Calculated properties

[RPA@r2SCAN] InGa7 (space group I4/mmm) (remark: doubtful: the cell and its end members may not have kept one structure): mixing enthalpy (reference states: In and Ga, both in space group I4/mmm) = 28.29 meV atom⁻¹